{"formula": "defect complex V_O + 2 H near the heterointerface of an amorphous SiO2 film on amorphous InGaZnO4", "case": "5.6 Å into the a-SiO2 from interface 2", "xc": "TASK", "remark": "one site in one model; the passivant doesn't stay bonded at the defect; includes a wider rearrangement of the stack; an unsure charge correction; its depth differs with its charge; the same calculation in HSE06 missed its lab check", "(+4/0) charge transition level above the VBM of amorphous InGaZnO4 [eV]": 1.46}
{"formula": "Ga vacancy near the interface of amorphous Al2O3 on amorphous InGaZnO4", "case": "2.2 Å into the a-InGaZnO4 from interface 1", "xc": "r²SCAN", "remark": "one site in one model; the glass itself may hold the carrier; includes a wider rearrangement of the stack; the same calculation in HSE06 missed its lab check", "(+3/+1) charge transition level above the VBM of amorphous InGaZnO4 [eV]": 0.12, "(+1/0) charge transition level above the VBM of amorphous InGaZnO4 [eV]": 0.75}